Crystal; Space group; Case; Method; Remark; Result
SrPuO4; R-3m; -; PBEsol+SOC; -; "largest local magnetic moment (spin contribution) 2.171 μB; maximum on-site orbital magnetic moment (absolute value) 2.373 μB"
ZrMnGe; I4/mmm; (100)-oriented surface, 11.3 Å thick layer; hybrid DFT (HSE06); -; "D(E) averaged from about 0.2 eV below to about 0.2 eV above E_F 0.445 states/eV per atom; spin polarisation near the Fermi level -3.85 %; largest local magnetic moment (spin contribution) 4.532 μB"
La3UAs4; Pm-3m; -; r²SCAN+SOC; doubtful: it includes the strain energy of another functional's geometry; ΔH_mix relative to UAs (Fm-3m) and LaAs (Fm-3m) 70.05 meV/atom
IrRh2Ni5; I4/mmm; neutral Ir vacancy, 32-atom cell; DFT (r2SCAN); -; "avg. 1NN radial relaxation around the defect (+ outward, − inward) -0.042 Å; maximum host-atom displacement 0.076 Å"